First-principles data

Compound & Symmetry & Functional & Result \\
\hline
BaSiSr & Pnma & r2SCAN & per-axis rms displacement of Ba atoms from equilibrium at 0 K 0.047 angstrom; per-axis rms displacement of Sr atoms from equilibrium at 0 K 0.048 angstrom; per-axis rms displacement of Si atoms from equilibrium at 0 K 0.062 angstrom \\
Dy2Tc2O7 & Fd-3m & r2SCAN & per-axis rms displacement of Dy atoms from equilibrium at 0 K 0.033 angstrom; per-axis rms displacement of Tc atoms from equilibrium at 0 K 0.030 angstrom; per-axis rms displacement of O atoms from equilibrium at 0 K 0.054 angstrom \\
FeMo$_3$S$_4$ & P$\bar{1}$ & r2SCAN & per-axis rms displacement of Fe atoms from equilibrium at 0 K 0.053 angstrom; per-axis rms displacement of Mo atoms from equilibrium at 0 K 0.031 angstrom; per-axis rms displacement of S atoms from equilibrium at 0 K 0.047 angstrom \\
gadolinium orthoferrite (GdFeO3) & - & r2SCAN+U & per-axis rms displacement of Gd atoms from equilibrium at 0 K 0.032 angstrom; per-axis rms displacement of Fe atoms from equilibrium at 0 K 0.037 angstrom; per-axis rms displacement of O atoms from equilibrium at 0 K 0.055 angstrom \\
Cr$_4$MnTe$_8$Zn & F$\bar{4}$3m & r2SCAN+rVV10 & per-axis rms displacement of Zn atoms from equilibrium at 0 K 0.048 angstrom; per-axis rms displacement of Mn atoms from equilibrium at 0 K 0.048 angstrom; per-axis rms displacement of Cr atoms from equilibrium at 0 K 0.044 angstrom; per-axis rms displacement of Te atoms from equilibrium at 0 K 0.038 angstrom \\
L-FOSb & - & r2SCAN+rVV10 & per-axis rms displacement of Sb atoms from equilibrium at 0 K 0.038 angstrom; per-axis rms displacement of O atoms from equilibrium at 0 K 0.063 angstrom; per-axis rms displacement of F atoms from equilibrium at 0 K 0.075 angstrom \\
Ba$_4$In$_2$Se$_5$Te$_2$ & P4/mbm & r2SCAN+rVV10 & per-axis rms displacement of Ba atoms from equilibrium at 0 K 0.042 angstrom; per-axis rms displacement of In atoms from equilibrium at 0 K 0.041 angstrom; per-axis rms displacement of Te atoms from equilibrium at 0 K 0.043 angstrom; per-axis rms displacement of Se atoms from equilibrium at 0 K 0.047 angstrom \\
LaSb3O9 & Cmcm & r2SCAN & per-axis rms displacement of La atoms from equilibrium at 0 K 0.036 angstrom; per-axis rms displacement of Sb atoms from equilibrium at 0 K 0.028 angstrom; per-axis rms displacement of O atoms from equilibrium at 0 K 0.055 angstrom \\